DFT results

HSE06 predicts that AgFe2SbTe4 (Aem2) (-2.4% biaxial strain in the (001) plane) (remark: doubtful) has a computed band gap E_g of 0.28 eV.

r²SCAN+D3(BJ) predicts that Al6Pb5 (R-3c) (remark: doubtful: it includes the strain energy of another functional's geometry) has an E_form of 0.33 eV atom⁻¹.